compound  symmetry  method  bulk modulus B [GPa]  experiment
Se  #221  PBEsol+D3(BJ)  89  Se (P3121): bulk modulus = 7.9 GPa (298 K, isothermal, crystalline)
CeAgCuGe2  I-4m2  MACE-MPA-0 (machine-learned potential)  86  -
ordered Hf0.5Zr0.5N  #187  PBE  255  -
Na3YIn2S6  C2/m  PBEsol  50  -
SnGeSi2O8  Pmmm  PBEsol  244  -
LuSi2NbO8  I-4m2  SevenNet-l3i5 (machine-learned potential)  215  -
ordered NiGe0.5Si0.5  #26  PBE  149  -
ordered Cd0.75Zn0.25Se0.5Te0.5  #8  Stillinger-Weber (force field)  51  -